First-principles data

Within HSE06-D3//r²SCAN+rVV10, Zr(NMe2)4 adsorbed on aminated monoclinic HfO2(001), with 3.8 bridging NH2 and 3.8 bridging OH per nm² (coverage 0.95 per nm², intact) (remark: not checked against measurements; partly dissociated, with a bond stretched by over 18%; the surface is metastable, as it has a lower form) is found to have an E_ads (negative for stable adsorption) of -1.72 eV.
Ru(acac)2(CO)2 adsorbed on Ru(0001) precovered with 5.0 O per nm² (1.59 nm² cell, acac: acetylacetonate) was studied in RPBE//rev-vdW-DF2 (remark: the same calculation in rev-vdW-DF2 missed its lab check on clean surfaces), where its adsorption energy (negative values indicate binding) equals 1.03 eV and its adsorption energy penalty vs. the clean surface (positive = weaker binding) equals 0.51 eV.